DFT results

crystal; symmetry; case; method; remark; result
reaction Al(CH3)3* → Al(CH3)2* + CH3* on Al-terminated RuAl(100) precovered with 2.5 acac per nm²; -; 1.61 nm² cell, acac: acetylacetonate; RPBE//rev-vdW-DF2; -; energy of the transition state relative to the gas-phase reactant 1.79 eV
ZnO; -; zinc-site silicon (SiZn), defects of charge +2 at 1×10²⁰ cm⁻³, no scattering by free electrons or holes, mean over crystal directions; PBEsol (partly with r2SCAN force constants) + T-matrix and Boltzmann transport; "the same calculation in r2SCAN missed its lab check on dopants that give free carriers; the defect's scattering is probably a little low"; "lattice thermal conductivity at 200 K 51.2 W/(m K); lattice thermal conductivity at 400 K 24.8 W/(m K); lattice thermal conductivity at 600 K 15.8 W/(m K)"
orthorhombic Al2Ti; Cmmm; titanium antisite on the aluminum site (TiAl), Al on Wyckoff site 4j, axes chosen so that a < b; PBEsol + defect scattering theory; not checked against measurements; residual resistivity in the dilute limit (averaged over directions) 51.5 μΩ cm per at.%
clean p(2×2)-reconstructed Si(100) surface with asymmetric dimers compared with amorphous SiO2 bearing 4.1 OH groups per nm²; -; initial uptake of methylsilane with no inhibitor, at 10 Pa precursor; transition-state theory on HSE06-D3(BJ)//r2SCAN+rVV10 (no better than guessing on published processes); "r2SCAN+rVV10 missed its lab check on sticking probabilities; first steps on ideal surfaces, not a film's selectivity; one patch of a glass that a learned potential made; the limits are for a further step that takes 1 s or no time; the slab has a lower form; this approach missed its lab check on selectivity; uptake on bare Si may be too low"; "lower limit of log10 of the uptake rate on bare Si over that on SiO2 (600 °C) 7.3; upper limit of log10 of the uptake rate on bare Si over that on SiO2 (600 °C) 8.4"
Ru substituting for one Al atom at a depth of 4.1 Å in Al/Co-terminated CoAl(110); -; -; rev-vdW-DF2; magnetic, but relaxed without spin; "height of Ru above the clean surface's top atoms -4.08 Å; displacement of Ru from the lattice site 0.05 Å; distance from Ru to the nearest Co 2.45 Å; distance from Ru to the nearest Al 2.79 Å; Bader charge of Ru -0.61 e; largest displacement of a host atom 0.06 Å"
Br-passivated Si(111); -; reaction H(g) + Br* → HBr(g) (abstraction by a radical) at a surface Si atom, 1.15 nm² slab cell; HSE06-D3(BJ)//r2SCAN+rVV10 with a ωB97M-V cluster correction; r2SCAN+rVV10 missed its lab check on barriers; overall barrier (largest rise from any state to a later one, desorption included) 0.32 eV
AlN (wurtzite), Ca content 16.7% and Zr content 16.7% of cation sites; -; fully relaxed, single Al32Ca8Zr8N48 SQS; DFT (LDA); the same calculation in r2SCAN+rVV10 missed its lab check; "optical permittivity perpendicular to c 5.56; optical permittivity along c 5.75"
In-Ga-Zn oxide (amorphous, 2:2:1 metal atomic ratio); -; "In atom (bonded to 6 O; to 5 O without the defect; 2.94 Å from the defect) at interstitial H (charge -1; as a hydroxyl; nearest metals In at 2.6 Å, Ga at 2.7 Å, In at 2.8 Å, In at 2.9 Å and In at 2.9 Å)"; HSE06 on r2SCAN geometries; "such values missed their lab check, which had only other elements; a learned potential made the glass; the structure isn't a minimum in HSE06; metals trap two of the electrons, and in HSE06 such forms are almost never as stable as charge +1; includes a lasting rearrangement of the glass; the sign means little, as η is near 1"; quadrupole coupling C_Q of ¹¹⁵In 187 MHz
tetragonal Os2Al3; I4/mmm; off-center Cl on Os's site; r2SCAN + defect scattering theory; "not checked against measurements; spin-orbit coupling would change it"; "residual resistivity in the dilute limit (averaged over directions) 65.8 μΩ cm per at.%; residual resistivity in the dilute limit (along a) 44.1 μΩ cm per at.%; residual resistivity in the dilute limit (along c) 109 μΩ cm per at.%"
bare W(110); -; "reaction [C4H9N]H* + HfCl4 → [C4H9N]HfCl3* + HCl at a full inhibitor layer of butylamine (bound by BuNH2 → C4H10N* + ½ H2; 6.1 per nm²), less one molecule per cell,, 1.48 nm² cell"; optB88-vdW//r2SCAN+rVV10; "not checked against measurements; the separated products may be too high"; reaction energy (from the separated reactants to the separated products) 1.50 eV
MoO2Br2* + H* → MoO2Br* + HBr* on the Si-terminated (10-11) surface of hexagonal MoSi2; -; -; rev-vdW-DF2; this method puts whole depositions too far uphill; reaction energy (each species adsorbed separately) 1.08 eV
clean (001) face of TiSi2 in the C54 structure; -; O atom (bonded to H and C, and to Ti of the surface) of intact adsorbed acetic acid, at a coverage of 0.64/nm²; PBEsol ΔSCF on r2SCAN+rVV10 geometries; "its lab check passed, but had no case like this; the thin slab distorts; the surface is metastable, as it has a lower form"; core-level O 1s binding energy (from the Fermi level, calibrated to one measured line) 533.88 eV
In-Ga-Zn oxide (amorphous, 10:1:1 metal atomic ratio); -; "O atom (of a hydroxyl; neighbours In at 2.18 Å (which has 5 O), In at 2.19 Å (5 O); H at 0.982 Å; 0.98 Å from the defect) at interstitial H (charge +1; as a hydroxyl; nearest metals In at 2.6 Å, In at 2.6 Å, In at 3.0 Å, In at 3.1 Å and In at 3.2 Å), 1 eV line broadening, absolute energy scale set by the measured peak of ZnO"; r2SCAN with a full core hole; "not checked against measurements; a learned potential made the glass; includes a lasting rearrangement of the glass"; "peak cross-section of the O K-edge absorption (1st of 2 peaks) 1.17 Mb; peak cross-section of the O K-edge absorption (2nd of 2 peaks) 1.10 Mb"
gas-phase reaction Si(CH3)2(N(CH3)2)2 + HOSiH2OSiH2OH → Si(CH3)2(N(CH3)2)(OSiH2OSiH2OH) + HN(CH3)2; -; "second reactant: a molecular model of a pair of neighbouring silanols; surface modeled: silica"; ωB97X-D3(BJ); -; "Si-N distance (reacting bond in the first reactant) 1.73 Å; Si-N Mayer bond order (reacting bond in the first reactant) 1.09; Hirshfeld charge on the Si in the first reactant 0.43 e; H-O distance (shorter reacting bond in the second reactant) 0.96 Å; H-O Mayer bond order (shorter reacting bond in the second reactant) 0.94; H-O distance (longer reacting bond in the second reactant) 0.97 Å"
amorphous Si3N4 with 4.3 NH2 and 4.3 NH per nm², carrying the product of N-H* + Ru(EtCp)(dmpd) → N-Ru(EtCp)* + Hdmpd; -; reaction Ru(EtCp)* + H2 → RuH(EtCp)* + H* (with that H on an atom that held the fragment), 1.16 nm² cell; ωB97M-V//r2SCAN+rVV10; "not checked against measurements; a higher saddle may lie on the way; an unconfirmed saddle; includes a rearrangement of the surface; its edge-sharing tetrahedra may be unusually reactive; one patch of a glass that a learned potential made; the precursor's own reaction is doubtful; the reference surface relaxed to a lower form; the slab has a lower form"; activation barrier (from the adsorbed state) 0.87 eV
intermediate of the gas-phase ligand exchange Cu(Me-amd) + Al(CH3)3 → Cu(CH3) + Al(Me-amd)(CH3)2; -; "singlet, with both the old and the new bonds; Me-amd: N,N'-dimethylacetamidinate"; PBE0-D3(BJ)//ωB97X-D3(BJ); not checked against measurements; enthalpy at 298 K relative to the separated reactants -250.9 kJ/mol
amorphous InGaZnO4; -; "O atom (bonded to 1 In, 1 Ga and 2 Zn; 2.85 Å from the defect) at an O vacancy holding one H (charge -1; as H on metal; the missing O was bonded to 1 In, 1 Ga and 1 Zn; nearest metals In at 1.8 Å, Zn at 1.9 Å, Ga at 2.1 Å, In at 2.7 Å and In at 3.5 Å)"; DFT-r2SCAN; "not checked against measurements; a learned potential made the glass; it may ionize in a larger cell; metals trap two of the electrons, and in HSE06 such forms are almost never as stable as charge +1; without the cell's charged background, about 0.2 eV higher per unit of positive charge; with the core hole its sign may differ"; "initial-state O 1s binding-energy shift (relative to its element's mean in the defect-free film) -0.37 eV; initial-state O 1s binding-energy shift (relative to the same atom without the defect) -0.28 eV"
extra O atom at an interstitial site near the amorphous Al2O3/amorphous InGa3Zn2O8 interface; -; 1.2 Å into the amorphous Al2O3 from interface 2, bonded to 1 Ga + 1 O + 1 Zn at charge +2, bonded to 2 Al + 1 Zn at charge -2; TASK; "one site in one model; a metastable level in HSE06; includes a wider rearrangement of the stack; not converged with the cell's size; the same calculation in HSE06 missed its lab check"; transition level above valence band of amorphous InGa3Zn2O8 (-1/-2) 1.21 eV
hexagonal NbAu2; P6/mmm; -; RPBE + Boltzmann transport; "the same calculation in r2SCAN missed its lab check; the lattice has imaginary phonons at 295 K in one or more functionals"; "phonon-limited resistivity at 373 K (along a) 40.7 μΩ cm; phonon-limited resistivity at 373 K (along c) 20.6 μΩ cm; phonon-limited resistivity at 373 K (averaged over directions) 30.7 μΩ cm"
interstitial H in amorphous Ga-Zn-O with an Ga/Zn atomic ratio of 2/1; -; q = +1, hydroxyl with O–Ga = 1.91 Å and O–Zn = 1.93 Å, next O at 1.72 Å from H; DFT-r2SCAN; "a learned potential made the glass; this method's wavenumbers just missed their lab check"; "harmonic O-H stretch wavenumber 3310 cm-1; O-H bond length 0.984 Å; Bader charge of H 0.61 e"
second TS in the aqueous Si-O bond-breaking reaction between HF and the SiF3-OSi(OSiH3)3 cluster model of SiO2; -; "3 further explicit waters, etchant at 1 mol/L, associative path; at this point: Si-O forms"; ωB97M-V/SMD//B3LYP-D4; -; "Si-O Wiberg bond order (bond to the leaving group) 0.61; intrinsic atomic orbital charge on the central Si 2.03 e; intrinsic atomic orbital charge on the leaving O -1.00 e; Si-O Wiberg bond order (forming bond) 0.07"
cubic Al3Sc; Pm-3m; free-standing 0.61 nm thick (100) film, 3-atomic-layer slab, Al termination on both surfaces, ordered F overlayer adsorbed on the upper one at a coverage of 6 atoms/nm²; RPBE on rescaled r2SCAN geometries; not checked against measurements; adsorption energy per F atom (against ½ F2, negative if bound, without zero-point energy) -4.07 eV
unmodified copper (100); -; ordered monolayer of the thiol C11H24OS (R-SH → RS* + ½ H2, R = 11-hydroxyundecyl), 4.51 × 10¹⁴ molecules/cm², 2 per cell; optB88-vdW on rev-vdW-DF2 geometries; "this kind of calculation missed its lab check; without the metal adatoms that real thiolates bind; such changes were mostly too negative; noisy by about 0.05 eV"; change in work function on coating -1.82 eV
bare TiN(100); -; "reaction [CH3O]* + Mo(NtBu)2(NMe2)2 → NMe2* + [CH3O]Mo(NtBu)2(NMe2) (Mo(NtBu)2(NMe2)2 = bis(tert-butylimido)bis(dimethylamido)molybdenum) at a full inhibitor layer of trimethoxy(propyl)silane (bound by Si(nPr)(OMe)3 → SiC5H13O2* + CH3O*; 1.7 per nm²), less one molecule per cell,, 1.78 nm² cell, gas at 10 Pa"; transition-state theory on rev-vdW-DF2//r2SCAN+rVV10; "not checked against measurements; from a constrained structure, not a true saddle; the constraint may raise the top; the products lie above the transition state; with estimated vibrations"; "Arrhenius activation energy of the reaction from the adsorbed state (250 °C) 0.74 eV; log10 of the rate constant of the reaction from the adsorbed state in s⁻¹ (250 °C) 6.0; log10 of the reaction probability per collision (250 °C) -14.5"
InP; -; manganese at an interstitial site (Mn_i); r2SCAN+rVV10; a lower state may be missing; "unpaired electrons (charge +2) 5; unpaired electrons (charge +1) 4; local moment on the Mn atom (charge +2, in its PAW sphere) 4.13 μB; local moment on the Mn atom (charge +1, in its PAW sphere) 3.65 μB"
gas-phase dissociative ionization e⁻ + Sr(C5Me5) → Sr + C5Me5⁺ + 2 e⁻; -; -; r2SCAN-D4//ωB97X-D3(BJ); not checked against measurements; thermochemical threshold energy at 0 K 9.37 eV
hydroxylated monoclinic HfO2(-111), with 2.3 terminal OH and 2.3 bridging OH per nm²; -; reaction O-H* + SiMe3(NMe2) → O-SiMe3* + HNMe2 (SiMe3(NMe2) = (dimethylamino)trimethylsilane), 1.31 nm² cell; r2SCAN+rVV10; "not checked against measurements; the reference surface relaxed to a lower form"; "reaction energy (from the separated reactants to the adsorbed products) -1.46 eV; reaction energy (from the separated reactants to the separated products) -1.08 eV; desorption energy of the gaseous product 0.38 eV"
beta-Ga2O3; C2/m; oxygen-site arsenic (AsO), O site with 3 Ga ligands, mean bond length 1.91 Å, net spin moment 0 μB when the charge is +3 and 1 μB when it is +2, metastable geometry at charge +3; HISS; "it has rearranged away from the named sites; one charge is never the lowest (negative U); the carrier changes its orbital on the way; from an extrapolated curve; such barriers missed their lab check, and real ones can be far lower"; classical capture barrier from the configuration-coordinate curves (electron capture at charge +3) 0.00 eV
hydroxylated m-ZrO2(-111) with 4.5 bridging OH/nm²; -; "reaction O-H* + Hf(NMe2)4 → O-Hf(NMe2)3* + HNMe2 (Hf(NMe2)4 = tetrakis(dimethylamido)hafnium) at a full inhibitor layer of butanethiol (bound by BuSH + OH* → C4H9S* + H2O; 3.0 per nm²), less one molecule per cell,, lateral cell area: 1.33 nm²"; HSE06-D3(BJ)//r2SCAN+rVV10; "not checked against measurements; the separated products may be too high"; reaction energy (from the separated reactants to the separated products) -1.02 eV
gas-phase ion-pair formation e⁻ + AsHMe2 → AsHMe⁺ + CH3⁻ + e⁻; -; -; B2GP-PLYP-D3(BJ)//ωB97X-D3(BJ); not checked against measurements; thermochemical threshold energy at 0 K 11.17 eV
Si0.5Ge0.5(100)-(2×1), with one H on each dimer atom; -; etch step (*GeH)(*Si)2SiH + HF(g) → (*GeH)(*Si)SiHF + *SiH (HF breaking the Si-Si back bond), at the Si that starts bonded to H at 1.49, Si at 2.35, Si at 2.36 and Ge at 2.46 Å, whose 2.36 Å bond breaks, 1.22 nm² cell; RPBE//r2SCAN+rVV10; "not checked against measurements; one random arrangement of the alloy"; "adsorption energy before reaction (negative if bound) 0.02 eV; reaction energy (from the separated reactants to the product) -0.21 eV"
CH2F2 adsorbed on a bare NiAl(110) slab; -; molecular adsorption, coverage 1.08 nm⁻²; vdW-DF2; the same calculation in r2SCAN+rVV10 missed its lab check; adsorption energy (negative if bound) -0.21 eV